DFT results

single N-for-O substitution in amorphous-phase InGaZnO₄, O site originally coordinated by Ga (1.83 Å) and two Zn (1.93 and 1.96 Å) by DFT-r2SCAN (remark: a learned potential made the glass; not checked against measurements, and a related check on crystals missed; a single hole may be bound too weakly; one site in one model) -> (0/-) defect level below the bottom of the conduction band 0.39 eV, (0/-) defect level above the top of the valence band 1.04 eV